r²SCAN+rVV10 predicts that AgInAl4Te8 (No. 5) has a compression modulus of 33 GPa.

DFT (r2SCAN) gives K2Au(IO3)5 (No. 36) an electron effective mass m* of 5.60 m₀.

DFT (r2SCAN) predicts that Ca2Pd4Ga3Al (No. 115) has a reflectance at 450 nm of 59 %, a reflectance at 550 nm of 74 %, a reflectance at 633 nm of 76 % and a reflectance at 650 nm of 76 %.

r²SCAN+rVV10 gives KCaInCl4 (No. 107) a n(K 3p) per atom summed over filled states of 6.0, a VBM-referenced center of mass of the occupied K 3p partial DOS of -12.26 eV, a n(In 5s) per atom summed over filled states of 1.9, a VBM-referenced center of mass of the occupied In 5s partial DOS of -1.78 eV, a n(In 5p) per atom summed over filled states of 0.7 and a n(Cl 3p) per atom summed over filled states of 5.7.

DFT (r2SCAN) gives Mg2Rh2P (No. 127) an electric field gradient V_zz at P of 4.91 ×10²¹ V/m² and a (V_xx − V_yy)/V_zz at the P site of 0.00.

r²SCAN+rVV10 predicts that CaBiCuSe3 (P21/m) has an electron DOS effective mass of 0.97 m₀, an effective density of states in the conduction band at 300 K of 2.4e+19 per cm³, a ΔE to next CB of 0.20 eV, a m_h of 1.2 m₀, a m*_DOS,h of 4.9 m₀ and a hole effective density of states (Nv) at 300 K of 2.7e+20 per cm³.

r²SCAN+rVV10 predicts that AgAlSnTe4 (I-4) has a computed minimum direct band gap of 1.21 eV and a computed band gap with SOC of 0.56 eV.

DFT (r2SCAN) gives La2Co2Cu (No. 71) a n(Cu 3d) per atom summed over filled states of 9.7 and a centre of gravity of the occupied Cu 3d states with respect to the Fermi energy of -3.39 eV.

DFT (r2SCAN) gives Ni3AsS (No. 26) a ρλ product along the least favorable axis of 27.8 ×10⁻¹⁶ Ω m².

DFT (r2SCAN) gives CaPdAu2 (No. 166) a density of states at the Fermi level of 0.29 per eV per atom.

DFT (r2SCAN) predicts that the 119Sn Mössbauer spectrum of Zr5Sn3C (P63/mcm) has a Sn Mössbauer isomer shift with respect to CaSnO3 or SnO2 of 1.73 mm/s, a quadrupolar splitting for Sn of 1.39 mm/s, an electric field gradient V_zz at Sn of -15.3 ×10²¹ V/m² and a (V_xx − V_yy)/V_zz at the Sn site of 0.78.

hybrid DFT (HSE06) gives Rb2U3OsO12 (No. 12) a computed band-gap energy of 2.20 eV.